crystal  space group  system  method  result  observed
wurtzite AlN  P63mc  (11-20) surface, 9.3 Å film  HSE06  computed band gap Eg 4.23 eV  bulk AlN (adamantine, P63mc): band gap = 6.2 eV (300 K)
TiMoS₂Se₂  P-6m2  -  PBE+D3(BJ)  a-axis lattice constant 3.293 angstrom; cell parameter along the c axis 12.04 angstrom  -
(001)-oriented CoPdSi₂ surface  P2₁  13.8 Å film  GGA-PBEsol  vacuum work function 4.91 eV  -
RhPtO4  Cmmm  (010) surface, 12.9 Å film  GGA-PBE  computed band gap Eg 0.00 eV  -